A neutral vacancy on the gallium sublattice in tetragonal LaCuZnGa2 [I-4m2] (simulation box of 25 atoms) was studied in BEEF-vdW, where its DOS within ~0.4 eV of E_F equals 0.558 states/eV per atom.
Within r²SCAN, a neutral vacancy on the ruthenium sublattice (next to 9 Al, 1 Ni and 4 Ru) in orthorhombic Ru2NiAgAl6 [Amm2] (simulation box of 30 atoms) is found to have a DOS within ~0.4 eV of E_F of 0.256 states/eV per atom.
Within LDA, cubic SrAu4In [F-43m] is found to have a DOS within ~0.4 eV of E_F of 0.484 states/eV per atom.
Within PBEsol, antimony substituting for palladium in orthorhombic TaPd2 [Immm] (1 out of 18) is found to have a DOS within ~0.4 eV of E_F of 0.523 states/eV per atom.
Within r²SCAN+SOC, sulfur substituting for tellurium in hexagonal Sc6CuTe2 [P-62m] (1 out of 6) is found to have a DOS within ~0.4 eV of E_F of 1.006 states/eV per atom.
Within r²SCAN, neutral interstitial oxygen in hexagonal NbFeB4 [P6/mmm] (simulation box of 24 atoms) is found to have a DOS within ~0.4 eV of E_F of 0.332 states/eV per atom.
Calcium substituting for niobium in 2H-NbS2 (1 out of 8) was studied in LDA, where its DOS within ~0.4 eV of E_F equals 0.606 states/eV per atom.
Within PBEsol, a neutral vacancy on the vanadium sublattice in hexagonal V3Pd4 [P6/mmm] (simulation box of 28 atoms) is found to have a DOS within ~0.4 eV of E_F of 0.939 states/eV per atom.
Within HSE06, neutral lead on the palladium site in cubic Cs2PbPdCl6 [Fm-3m] (simulation box of 40 atoms) is found to have a DOS within ~0.4 eV of E_F of 0.226 states/eV per atom.
Zinc substituting for silver (next to 3 Ag, 12 Au and 1 Sr) in monoclinic SrAu8Ag3 [Cm] (1 out of 9) was studied in HISS, where its DOS within ~0.4 eV of E_F equals 0.213 states/eV per atom.
Within r²SCAN, tetragonal LaRuCoB2 [I-4m2] is found to have a DOS within ~0.4 eV of E_F of 0.423 states/eV per atom.
Within HSE12s, lead substituting for ruthenium (site 2 of 2) in orthorhombic Ru2Si [Pnma] (1 out of 16) is found to have a DOS within ~0.4 eV of E_F of 0.420 states/eV per atom.
Neutral titanium on the platinum site in hexagonal Ti2PtNiAl2 [P-6m2] (simulation box of 36 atoms) was studied in PBEsol, where its DOS within ~0.4 eV of E_F equals 0.766 states/eV per atom.
Within r²SCAN, a neutral vacancy on the silicon sublattice in orthorhombic Sc2Zn3Si [Fmmm] (simulation box of 36 atoms) is found to have a DOS within ~0.4 eV of E_F of 0.537 states/eV per atom.
Manganese substituting for iron in tetragonal La2FeIr3P4 [P-4m2] (1 out of 4) was studied in PBEsol (remark: doubtful), where its DOS within ~0.4 eV of E_F equals 0.528 states/eV per atom, its spin polarisation of the electronic states near the Fermi level equals -1.25 %, its net spin magnetization integrated over the cell equals 0.857 Bohr magnetons and its maximum spin magnetic moment on a single atom equals 1.898 Bohr magnetons.
Within r²SCAN, Al substituting for Ni in CuAl2-type Ta2Ni [I4/mcm] (1 in 8) is found to have a DOS within ~0.4 eV of E_F of 0.843 states/eV per atom.
hexagonal ZrMoN2 [P-6m2] was studied in rMS-RPBEl, where its DOS within ~0.4 eV of E_F equals 0.392 states/eV per atom.
Within HSE06, hexagonal ScAgZn4 [P63mc] is found to have a DOS within ~0.4 eV of E_F of 0.406 states/eV per atom.
A neutral vacancy on the tungsten sublattice in tetragonal V3WMo4 [P4/mmm] (simulation box of 32 atoms) was studied in PBEsol, where its DOS within ~0.4 eV of E_F equals 0.777 states/eV per atom.
Au substituting for Pt in PtAl5 [I4/mcm] (1 in 4) was studied in r²SCAN (remark: doubtful), where its DOS within ~0.4 eV of E_F equals 0.207 states/eV per atom.
orthorhombic BaIrPdIn2 [Cmme] was studied in HSE06, where its DOS within ~0.4 eV of E_F equals 0.459 states/eV per atom.
Phosphorus substituting for antimony in cubic V6GeSb [Pm-3] (1 out of 4) was studied in r²SCAN, where its DOS within ~0.4 eV of E_F equals 0.999 states/eV per atom.
Within HSE06, YGe2 [Fddd] is found to have a DOS within ~0.4 eV of E_F of 0.306 states/eV per atom.
Pt3Se4Te2 [R3] was studied in TM, where its DOS within ~0.4 eV of E_F equals 0.319 states/eV per atom.